DFT results

| formula | symmetry | theory | result |
|---|---|---|---|
| C12H8Br2O2S | C2/c | r2SCAN+rVV10 | S quadrupolar coupling constant C<sub>Q</sub> (absolute value) 1.39 MHz; position of the highest-frequency peak in the sulfur NQR spectrum 0.796 MHz; V<sub>zz</sub>(Br) 73.5 ×10²¹ V/m²; η<sub>Q</sub>(Br) 0.11; Br quadrupolar coupling constant C<sub>Q</sub> (absolute value) 549 MHz; position of the highest-frequency peak in the bromine NQR spectrum 275 MHz |
| orthorhombic Sr<sub>2</sub>PdGe | Amm2, no. 38 | DFT (r2SCAN) | Ge quadrupolar coupling constant C<sub>Q</sub> (absolute value) 17.7 MHz; position of the highest-frequency peak in the germanium NQR spectrum 2.92 MHz |